DFT results

HSE06@PBE run on Janus SnSSe (space group P3m1, #156), ultrathin sheet, 2-layer (remark: doubtful) finished: ionization potential = 6.9 eV
GGA-PBE run on rhombohedral ordered InSe0.5S0.5 (space group R3m, #160), ultrathin sheet, number of layers: 1 (remark: doubtful) finished: ionization potential = 6.3 eV
GGA-PBE run on hexagonal ordered GaSe0.5S0.5 (space group P6_3mc, #186), ultrathin sheet, 4-layer (remark: doubtful) finished: ionization potential = 5.9 eV
HSE06@PBE run on wurtzite aluminum nitride (space group P6_3mc, #186), (10-10) surface, 10.8 Å slab finished: ionization potential = 6.6 eV [observed: AlN (P63mc): ionisation energy = 9.5 eV (air-exposed epitaxial film, unchanged after sputter and anneal, synchrotron ARUPS)]